First-principles data

Within B2GP-PLYP-D3(BJ)//ωB97X-D3(BJ), the gas-phase dissociative ionization e⁻ + COBr → CBr + O⁺ + 2 e⁻ (remark: not checked against measurements) is found to have a thermodynamic threshold (T = 0 K) of 21.23 eV.